{"compound": "dehydrated amorphous SiO2 with strained, exposed Si sites and 1.4 free OH/nm²", "system": "C atom (in C6H10; bonded to 2 H and 2 C; one of 2 alike) of reacted 3-hexyne (inserted into a surface Si-O bond), 0.69 nm⁻² coverage", "method": "r2SCAN ΔSCF on r2SCAN+rVV10 geometries", "remark": "not checked against measurements; one small patch, and a learned potential made the glass; the surface is metastable, as it has a lower form; other products may be lower", "core-level C 1s binding-energy shift (relative to C bonded to 2 H and 2 C in gaseous hexyne) [eV]": -0.68, "initial-state part of the C 1s shift (relative to C bonded to 2 H and 2 C in gaseous hexyne) [eV]": 0.31, "final-state (screening) part of the C 1s shift (relative to C bonded to 2 H and 2 C in gaseous hexyne) [eV]": -0.99}
{"compound": "Si(100)-(2×1) slab with one OH at the same end of every dimer in a row and one H at the opposite end", "system": "C atom (in C5H2F6O2; bonded to 3 F and C; one of 2 alike) of reacted hexafluoroacetylacetone (enol) (inserted into a surface Si-Si bond), 0.85 nm⁻² coverage", "method": "HSE06 ΔSCF on r2SCAN+rVV10 geometries", "remark": "not checked against measurements; other products may be lower; less sure, as electrons probably drifted into a level that the hole pulls down", "C 1s core-level shift with respect to the C atom of gaseous hexafluoroacetylacetone that is bonded to 3 F and C and lies 1.34, 1.34, 1.34 and 1.52 Å from its heavy neighbours [eV]": -2.76}
{"compound": "clean (0001)-oriented α-Al2O3 surface", "system": "C atom (in CH3; bonded to 3 H, and to Al of the surface) of reacted AlMe2(OiPr) (split into C4H10AlO (on Al and O) and CH3 (on Al)), 0.73 nm⁻² coverage", "method": "PBEsol ΔSCF on r2SCAN+rVV10 geometries", "remark": "not checked against measurements; other products may be lower", "C 1s core-electron binding energy shift (ΔCEBE) relative to C attached to 3 H and Al in an isolated (CH3)2AlOCH(CH3)2 molecule [eV]": -0.69}
{"compound": "4H-SiC with a nitrided SiO2 dielectric on its polar faces", "system": "C atom (bonded to 1 O at 1.44 Å and 3 Si at 1.92 to 1.95 Å; 0.7 Å into the 4H-SiC from the interface at the C face (000-1) of 4H-SiC) in a stack", "method": "PBEsol ΔSCF on HSE06 geometries", "remark": "atoms' shifts narrowly missed their lab check; one small model of the interface", "C 1s binding energy shift relative to the average inside the 4H-SiC [eV]": 2.20, "initial-state component of the C 1s BE shift (vs. mean BE inside the 4H-SiC) [eV]": 2.01, "C 1s binding-energy shift due to final-state effects (reference: average line inside the 4H-SiC) [eV]": 0.19}
{"compound": "bare Cu(111)", "system": "C atom (bonded to 3 H and Al, and to Cu of the surface) of intact adsorbed AlMe3, coverage 1.14 per nm²", "method": "RPBE ΔSCF on r2SCAN+rVV10 geometries", "remark": "not checked against measurements", "C 1s core-level shift (CLS) referenced to C coordinated by 3 H and Al in the free AlMe3 molecule, aligned to the vacuum level by adding the adsorbate-free surface's work function [eV]": -1.33}
{"compound": "Si-terminated bare CoSi2(111) surface (outermost trilayer Si-Co-Si)", "system": "C atom (in CH3; bonded to 3 H, and to Si of the surface) of reacted AlMe2Cl (split into CH3AlCl (on Co and Si) and CH3 (on Si)), 0.91 nm⁻² coverage", "method": "PBEsol ΔSCF on r2SCAN+rVV10 geometries", "remark": "not checked against measurements; other products may be lower", "C 1s core-level shift (CLS) referenced to C coordinated by 3 H and Al in the free AlMe2Cl molecule, aligned to the vacuum level by adding the adsorbate-free surface's work function [eV]": -1.47}
{"compound": "clean (10-10) surface of AlN", "system": "C atom (in C5H7O2; bonded to 3 H and C; C-C 1.49 Å) of reacted acetylacetone (enol) (split into C5H7O2 (on Al and N) and H (on N)), 1.08 nm⁻² coverage", "method": "r2SCAN ΔSCF on r2SCAN+rVV10 geometries", "remark": "not checked against measurements; other products may be lower", "C 1s binding energy shift relative to C bonded to 3 H and C in gas-phase Hacac (1.49 Å from its heavy neighbor) [eV]": -1.68, "initial-state part of the C 1s shift (relative to C bonded to 3 H and C in gaseous Hacac, 1.49 Å from its heavy neighbour) [eV]": -0.55, "final-state (screening) part of the C 1s shift (relative to C bonded to 3 H and C in gaseous Hacac, 1.49 Å from its heavy neighbour) [eV]": -1.13}
{"compound": "clean C54-TiSi2(001) slab", "system": "C atom (bonded to 3 H and C) of intact adsorbed EtSH, 0.64 nm⁻² coverage", "method": "PBEsol ΔSCF on r2SCAN+rVV10 geometries", "remark": "not checked against measurements; the thin slab distorts; the surface is metastable, as it has a lower form; the hole is probably overscreened in this small cell; a charge-transfer final state, so the main line may lie higher", "core-level C 1s binding-energy shift (relative to C bonded to 3 H and C in gaseous EtSH, after adding the adsorbate-free surface's work function) [eV]": -0.91}
{"compound": "amorphous InGaZnO4 with 6.9 OH groups/nm²", "system": "C atom (bonded to H and 2 C, and to In of the surface) of intact adsorbed MgCp2, 0.86 nm⁻² coverage", "method": "PBEsol ΔSCF on r2SCAN+rVV10 geometries", "remark": "not checked against measurements; one small patch, and a learned potential made the glass; the surface is metastable, as it has a lower form; partly dissociated, with a bond stretched by over 18%; a bond of the surface opens", "ΔBE(C 1s) vs. C bonded to H, 2 C and Mg in MgCp2(g) [eV]": -0.99}
{"compound": "H/Ru(0001) (1 ML, fcc hollow)", "system": "C atom (in C4HF6; bonded to 2 F and C) of reacted hexafluorobutadiene (turned into C4HF6 (with H from the slab, on Ru)), 0.99 nm⁻² coverage", "method": "r2SCAN ΔSCF on r2SCAN+rVV10 geometries", "remark": "not checked against measurements; other products may be lower", "C 1s XPS chemical shift vs. C bonded to 2 F and C in C4F6 vapor with the adsorbate-free substrate's work function added [eV]": -2.84, "initial-state part of the C 1s XPS chemical shift relative to carbon with 2 F and one C as bonded neighbors in C4F6 vapor (work function of the surface before adsorption added) [eV]": -0.01, "final-state contribution ΔE_final to the C 1s BE shift from C bonded to 2 F and C in gaseous C4F6 (vacuum-referenced by adding the adsorbate-free surface's work function) [eV]": -2.83}
{"compound": "clean (100) surface of TiN", "system": "C atom (in C2H6N; bonded to 3 H and N; one of 2 alike) of the adsorbed product of the step HfCp(NMe2)3 → Hf(C5H5)(NMe2)2* + NMe2*, 0.86 nm⁻² coverage", "method": "RPBE ΔSCF on r2SCAN+rVV10 geometries", "remark": "not checked against measurements; the program warned about the relaxation's electronic state; the product may have lower forms; the hole is probably overscreened in this small cell", "ΔBE(C 1s) vs. C bonded to 3 H and N in HfCp(NMe2)3(g) (adsorbate-free surface work function added) [eV]": -1.92}
{"compound": "clean (110) surface of RuAl", "system": "C atom (bonded to H and 2 C, and to Ru of the surface; one of 2 alike) of intact adsorbed (2,4-dimethylpentadienyl)(ethylcyclopentadienyl)ruthenium, 1.00 nm⁻² coverage", "method": "RPBE ΔSCF on r2SCAN+rVV10 geometries", "remark": "not checked against measurements; partly dissociated, with a bond stretched by over 18%", "core-level C 1s binding-energy shift (relative to C bonded to H, 2 C and Ru in gaseous Ru(EtCp)(dmpd), 1.42, 1.43 and 2.20 Å from its heavy neighbours, after adding the adsorbate-free surface's work function) [eV]": -0.97}